Simulation summary

| crystal | symmetry | case | functional | remark | result |
|---|---|---|---|---|---|
| amorphous oxide of In and Zn in the atomic ratio 2:1 | - | O atom (bonded to 2 In and 2 Zn; 2.90 Å from the defect) at interstitial H (charge -1; as H on metal; nearest metals Zn at 1.7 Å, In at 2.1 Å, In at 3.0 Å, Zn at 3.3 Å and In at 3.9 Å) | r2SCAN | such values missed their lab check; a learned potential made the glass; usually not the lowest form at this charge | ¹⁷O quadrupole coupling constant (C_Q) 1.26 MHz; quadrupole asymmetry parameter η 0.32 |
| surface reaction Mo(C$_{6}$H$_{6}$)$_{2}$(ad) → Mo(C$_{6}$H$_{6}$)(ad) + C$_{6}$H$_{6}$(ad) on Si-terminated MoSi$_{2}$(10$\bar{1}$1) (hexagonal phase) | - | - | RPBE//rev-vdW-DF2 | this method puts whole depositions too far uphill | energy change of the surface reaction, each species adsorbed on its own -1.85 eV |
| wurtzite AlN | P63mc | Ge on Al's site next to interstitial N, charge +1, Cs symmetry, atom: the defect's N, with 1 N and 3 Al as neighbours | r2SCAN | - | Einstein wavenumber ν̃_E in the stiffest direction with the remaining atoms held fixed 941 cm⁻¹; ν̃_E (intermediate-stiffness axis, all other atoms fixed) 708 cm⁻¹; lowest principal Einstein frequency of the atom with the rest of the lattice held fixed 429 cm⁻¹ |
| amorphous oxide of In and Ga in the atomic ratio 2:1 | - | In atom (bonded to 5 O; 3.04 Å from the defect) at interstitial H (charge -1; as a hydroxyl; nearest metals Ga at 2.4 Å, In at 2.6 Å, Ga at 2.8 Å, In at 3.0 Å and In at 3.1 Å) | HSE06 on r2SCAN geometries | such values missed their lab check, which had only other elements; a learned potential made the glass; metals trap two of the electrons, and in HSE06 such forms are almost never as stable as charge +1 | indium-115 quadrupolar coupling C_Q 345 MHz |